Boltzmann equation in r2SCAN, with Be's mass set to 65.4 run on chalcopyrite BeGeAs2, temperature: 300, mass of: Be, mass: 65.4 finished: wave-like tunneling fraction of the lattice thermal conductivity at room temperature from the Boltzmann transport equation in r2SCAN with the mass of one element altered = 1.02 %, r2SCAN BTE 4ph share of heat-carrying phonon scattering at room temperature with mass substitution on one element = 6.6 %, phonon MFP at 50% κL accumulation at room temperature from the r2SCAN BTE with the atomic mass of one element modified = 120.1 nm, lattice thermal conductivity along the a axis at room temperature from the Boltzmann transport equation in r2SCAN with the atomic mass of one element changed = 37.43 W/m·K, r2SCAN lattice thermal conductivity κ_lat in the b direction at room temperature from the Boltzmann transport equation with one element's mass altered = 37.43 W/m·K, phonon thermal conductivity in the c direction at room temperature from the BTE with r2SCAN force constants and one element assigned a different mass = 37.05 W/m·K
DFT (r2SCAN) run on AgInS2 (space group Pna21) finished: largest principal value of the r2SCAN BTE lattice thermal conductivity tensor at room temperature = 0.96 W/m·K
DFT (r2SCAN) run on hexagonal Ca2Pt6Si (space group P6_3/mmc) finished: theoretical density = 12.99 g cm⁻³, ΔE vs. competing phases = 140 meV per atom, energy of cohesion = 5.56 eV/atom, DOS(EF) = 0.48 per eV per atom
Boltzmann equation in r2SCAN run on wolframite-type ScTaO4 (space group P2/c) finished: proportion of the phonon thermal conductivity due to interband tunnelling at room temperature in r2SCAN = 4.09 %, ratio of maximum to minimum directional lattice thermal conductivity at room temperature from the Boltzmann transport equation with the r2SCAN functional = 1.77, minimum over directions of the lattice thermal conductivity κl at room temperature from r2SCAN Boltzmann transport = 6.74 W/m·K, mean fractional phonon linewidth ⟨Γ/ω⟩ at room temperature from r²SCAN = 1.6 %, isotropic average of the lattice thermal conductivity tensor at room temperature (Boltzmann transport, r2SCAN meta-GGA) = 9.44 W/m·K